We ran LAK on r2SCAN geometries on 4H-SiC (P63mc) with Cd on 2.78% of the C sites (1.3×10²¹ cm⁻³) (periodic array of neutral dopants, site beside 4 Si (hexagonal), at the undoped r2SCAN lattice, site symmetry 3m, no spin-orbit coupling) (remark: not checked against measurements; another form is close in energy, and other methods may prefer it) and found that its ratio of doped to undoped valence-band velocity, folding-corrected, at the level for one hole per dopant is 0.91, its retained unfolding weight (valence band, at the level for 1 hole per dopant) is 77 %, its share of the band on Cd in the valence band at the level that one hole per dopant would reach is 0.3 % and its undoped-host share of the valence band on the replaced atom at the Fermi level for one hole per dopant is 2.1 %.
We ran TASK on r2SCAN geometries on F-43m InAs containing 5.6×10²⁰ cm⁻³ of P_As defects (3.12% of As sites) (without spin-orbit coupling, r2SCAN+rVV10 cell size and shape kept as before doping, periodically spaced neutral dopants) (remark: not checked against measurements) and found that its v_doped/v_undoped (conduction band velocity, supercell folding corrected, at the filling level for one electron per dopant) is 0.99, its unfolded conduction-band spectral weight at the Fermi level expected for one electron per dopant is 100 %, its P contribution to the conduction band at the energy reached by filling it with one electron per dopant is 1.5 % and its percentage contribution of the replaced atom to the undoped conduction band, at the level it would fill to if each dopant gave one electron is 1.3 %.
We ran LAK on r2SCAN+rVV10 geometries on Br-substituted γ-InSe (R3m, 3.12% Br on the Se site, 5.3×10²⁰ cm⁻³) (bulk layered host, neutral dopant superlattice, site next to 3 In on the +z side of its layer, pristine r2SCAN+rVV10 lattice constants, dopant site symmetry 3m, without spin-orbit coupling) (remark: not checked against measurements; another form is close in energy, and other methods may prefer it) and found that its doped-to-undoped band velocity ratio at the Fermi surface, corrected for supercell band folding is 0.97, its Bloch character of the unfolded band at the Fermi energy is 96 %, its Br character of the band at the Fermi surface is 2.3 % and its fraction of the band on the replaced host atom prior to doping, at the Fermi surface is 1.2 %.
When β-phase Ga2O3 (C2/m) doped on Ga sites to Pb/(Pb + Ga) = 1.67 at.% (6.3×10²⁰ Pb atoms/cm³) (neutral dopants periodically arranged on Cs sites with 6-fold oxygen coordination, undoped lattice constants from r2SCAN, SOC omitted) is calculated with r2SCAN meta-GGA (remark: not checked against measurements; another form is close in energy, and other methods may prefer it), the v_doped/v_undoped (conduction band velocity, supercell folding corrected, at the filling level for one electron per dopant) is 0.93, the unfolded conduction-band spectral weight at the Fermi level expected for one electron per dopant is 83 %, the Pb contribution to the conduction band at the energy reached by filling it with one electron per dopant is 3.2 % and the percentage contribution of the replaced atom to the undoped conduction band, at the level it would fill to if each dopant gave one electron is 0.9 %.